First-principles data

| crystal | symmetry | functional | remark | highest zone-center phonon frequency [cm-1] |
|---|---|---|---|---|
| monoclinic ordered CdGeP0.5As1.5 | #5 | PET-OMAD-S (machine-learned potential) | without LO-TO splitting | 349 |